DFT results

Crystal, Space group, System, Functional, Remark, Isotropic ⁶⁹Ga hyperfine coupling a [MHz], Axial ⁶⁹Ga hyperfine coupling b (A∥ = a + 2b) [MHz]
β-gallium oxide, C2/m, "Li(Ga)–Al(Ga) center, charge -1, spin 1/2, on the Ga site with 4 O at a mean 1.84 Å and the Ga site with 6 O at a mean 2.00 Å, about C1 symmetry, nucleus: Ga with 6 O at 1.93 to 2.09 Å, 2.01 Å from the atom with the most spin", r²SCAN on HSE06 geometries, the isotropic part lacks core polarization; in a test radical the isotropic part was over 25% off the all-electron value, -68.2, -1.11